Ge$_2$S$_2$SeTe [P3m1]
functional: HSE
density of states within about 0.2 eV of the Fermi level: 0.372 states/eV per atom

Co$_3$FeMn$_2$Si$_6$ [C2/m]
functional: GGA-PBEsol
density of states within about 0.4 eV of the Fermi level: 0.502 states/eV per atom
shear modulus (Hill average): 99.69 GPa
Young's modulus (Hill average): 263.5 GPa
highest zone-centre vibration of the computed cell: 410.7 cm⁻¹
energy of mixing from MnCoSi2 and FeCoSi2 in the P4/mmm structure: -4.288 meV/atom
Poisson's ratio (Hill average): 0.321